r2SCAN gives YCoGa2 (#63) a density of 6.958 g/cm³, a mean distance to the nearest neighbour of 2.548 Å, a lattice constant a of 4.003 Å, a lattice constant b of 10.18 Å, a lattice constant c of 6.733 Å and a mean distance from the Ga site to its 12 nearest neighbours of 2.893 Å.

HSE06 gives MgK2ZnH5F (#107) a density of 2.537 g/cm³, a mean distance to the nearest neighbour of 2.029 Å, a lattice constant a of 5.435 Å, a lattice constant c of 8.502 Å, a mean distance from F to its 2 nearest neighbours of 2.236 Å and a mean distance from H to its 2 nearest neighbours of 1.950 Å.

r2SCAN gives Sr2OBr2 (Ibam) a density of 4.238 g/cm³, a mean distance to the nearest neighbour of 2.672 Å, a lattice constant a of 7.161 Å, a lattice constant b of 12.12 Å, a lattice constant c of 6.342 Å and a mean distance from Br to its 10 nearest neighbours of 3.512 Å.

PBEsol gives CsLi3Br4 (#221) a density of 3.163 g/cm³, a mean distance to the nearest neighbour of 3.144 Å, a lattice constant a of 6.287 Å, a mean distance from Li to its 6 nearest neighbours of 3.144 Å and a mean distance from Cs to its 6 nearest neighbours of 3.144 Å.

HSE06 predicts that SnGe3O4 (R3) has a density of 5.391 g/cm³, a mean distance to the nearest neighbour of 1.963 Å, a lattice constant a of 7.103 Å, a lattice constant c of 8.472 Å, a mean distance from Sn to its 3 nearest neighbours of 2.228 Å and a mean distance from Ge to its 3 nearest neighbours of 1.940 Å.

r2SCAN gives TaRu2Si (#123) a density of 12.19 g/cm³, a mean distance to the nearest neighbour of 2.578 Å, a lattice constant a of 2.951 Å, a lattice constant c of 6.430 Å and a mean distance from the Ta site to its 12 nearest neighbours of 2.824 Å.

PBEsol gives La4Lu2O9 (#156) a density of 7.835 g/cm³, a mean distance to the nearest neighbour of 2.311 Å, a lattice constant a of 3.802 Å, a lattice constant c of 17.77 Å and a mean distance from the Lu site to its 4 nearest neighbours of 2.207 Å.

PBEsol predicts that TiAg (#187) (1/1 superlattice) has a density of 7.880 g/cm³, a mean distance to the nearest neighbour of 2.803 Å, a lattice constant a of 2.803 Å, a lattice constant c of 4.821 Å, a mean distance from Ti to its 12 nearest neighbours of 2.854 Å and a mean distance from Ag to its 12 nearest neighbours of 2.854 Å.

r2SCAN gives AgAu5In (#8) a density of 15.93 g/cm³, a mean distance to the nearest neighbour of 2.902 Å, a lattice constant a of 9.406 Å, a lattice constant b of 4.087 Å, a lattice constant c of 6.600 Å and a β of the conventional cell of 97.24 °.

r2SCAN gives CdAg5 (#123) a density of 10.15 g/cm³, a mean distance to the nearest neighbour of 2.894 Å, a lattice constant a of 2.979 Å, a lattice constant c of 12.02 Å and a mean distance from the Cd site to its 12 nearest neighbours of 2.962 Å.

r2SCAN gives Sc2S (#164) a density of 3.246 g/cm³, a mean distance to the nearest neighbour of 2.563 Å, a lattice constant a of 3.542 Å, a lattice constant c of 5.743 Å and a mean distance from the S site to its 6 nearest neighbours of 2.563 Å.

r2SCAN gives In2GaAl2Sb5 (I-4m2) a density of 5.068 g/cm³, a mean distance to the nearest neighbour of 2.710 Å, a lattice constant a of 4.466 Å, a lattice constant c of 31.62 Å and a mean distance from the Sb site to its 4 nearest neighbours of 2.737 Å.

r2SCAN gives Ti2CoN (#63) a density of 6.147 g/cm³, a mean distance to the nearest neighbour of 2.155 Å, a lattice constant a of 2.904 Å, a lattice constant b of 14.88 Å, a lattice constant c of 4.216 Å and a mean distance from Co to its 2 nearest neighbours of 2.435 Å.

r2SCAN gives CsNbF3 (#221) a density of 5.605 g/cm³, a mean distance to the nearest neighbour of 2.369 Å, a lattice constant a of 4.376 Å and a mean distance from the Nb site to its 6 nearest neighbours of 2.188 Å.

r2SCAN gives Cu2AlInSe4 (I-4) a density of 5.265 g/cm³, a mean distance to the nearest neighbour of 2.440 Å, a lattice constant a of 5.697 Å, a lattice constant c of 11.36 Å and a mean distance from the In site to its 4 nearest neighbours of 2.607 Å.

r2SCAN predicts that NbRe4 (#139) has a density of 18.11 g/cm³, a mean distance to the nearest neighbour of 2.705 Å, a lattice constant a of 3.121 Å, a lattice constant c of 15.78 Å and a mean distance from the Re site to its 8 nearest neighbours of 2.710 Å.